Crystal & Space group & System & Theory & Result \\
\hline
Nb5W4Mo & P4/mmm & (101) surface, 12.6 Å film & GGA-PBEsol & density of electronic states g(E) within roughly 0.2 eV on either side of the Fermi level 0.796 states/eV per atom \\
tetragonal AgZn$_{2}$GaS$_{4}$ & #121 & - & PET-MAD-S 1.6 (machine-learned potential) & elastic stiffness c44 35.13 GPa; isotropic Poisson ratio (VRH) 0.336; v$_{L}$ (polycrystal) 4.839 km s⁻¹; transverse acoustic velocity v$_{T}$ in polycrystalline form 2.407 km s⁻¹; θ$_{D}$ from the mean sound velocity 293.7 K \\
Cs2Ni3S4 & P63/mmc & Br substituting for S (site 1 of 2), 1 in 16 & GGA-PBEsol & ΔE$_{sub}$ 0.82 eV \\
tetragonal Cs$_{2}$NiBr$_{5}$ & #107 & (1 0 0)-oriented surface, 11.3 Å film & HISS & magnetic moment 0.12 μB per atom \\
rhombohedral FeCo$_{2}$Ni$_{2}$ & #160 & (11$\bar{2}$0)-oriented surface, 3.7 Å film & DFT-LDA & work function Φ 4.40 eV \\
tetragonal Ti$_{3}$RuPd$_{4}$ & #123 & (1 1 0)-oriented surface, 9.0 Å film & GGA-PBEsol & E$_{surf}$ 1.94 J m⁻² \\
tetragonal Ni$_{2}$AuCu & #99 & (1 1 0)-oriented surface, 5.7 Å film & r²SCAN & work function Φ 4.91 eV \\
orthorhombic Zr$_{3}$ZnP & #63 & - & rVV10+SOC & mean atomic volume 20.3 Å^3/atom \\
cubic LiBr (lithium bromide) & #216 & Te dopant on a Br site (Te$_\text{Br}$), 1 in 27 & HSE & ΔE$_{sub}$ 3.29 eV \\
orthorhombic InGa$_{4}$As$_{4}$Sb & #44 & (1 0 0)-oriented surface, 6.2 Å film & HSE & E$_{surf}$ 0.63 J m⁻² \\
cubic ZrS$_{2}$ (zirconium disulfide) & #227 & (0 0 1)-oriented surface, 12.9 Å film & HSE & E$_{vac}$ − E$_{CBM}$ 5.10 eV \\
orthorhombic ordered K$_{0.5}$Na$_{0.5}$C & #62 & Sr dopant on a K site (Sr$_\text{K}$), 1 in 8 & revPBE0 & calculated maximum gap around the Fermi energy 4.363 eV; calculated occupied-unoccupied gap 1.055 eV; total spin magnetic moment of the cell 1 μB; largest on-site spin moment 0.130 μB \\